Al2 Ga2 N3 P1 (R3m), biaxially strained by +0.5% in the (0001) plane | PET-MAD-S 1.6 (machine-learned potential) | volume per atom: 12.8 Å3/atom